Simulation summary

amorphous InGaZnO4 of low density (4.75 g/cm³), O atom (bonded to 1 In and 2 Ga at 1.83 to 2.16 Å), defect-free, quenched sample 3 | LAK on r2SCAN geometries (remark: such values missed their lab check; a learned potential made the glass) | quadrupole coupling C_Q of ¹⁷O: 5.48 MHz